Computed values

CsCl-type AuMg, (110) surface, film thickness 13.8 Å by DFT-LDA (remark: doubtful: it includes the strain energy of another functional's geometry) -> γ<sub>surf</sub> 1.05 J/m^2
InGa<sub>3</sub>Sb<sub>4</sub> in #215 by revTPSS -> mixing enthalpy with respect to F-43m InSb and F-43m GaSb 14.17 meV per atom
1T-platinum diselenide in #164, sheet, 4 layers thick by DFT-LDA -> electron work function 5.00 eV
ScBiSb2Se3Te3 in Pm by PBE+D3(BJ) -> mean interlayer distance 9.785 Å